First-principles data

Q: What does r²SCAN+rVV10 and r²SCAN give for BN (space group No. 187)?
A: The elastic constant C11 is 932 GPa, the elastic constant C12 is 206 GPa, the elastic constant C13 is -0.9 GPa, the elastic constant C33 is 38.2 GPa and the elastic constant C44 is 6.5 GPa.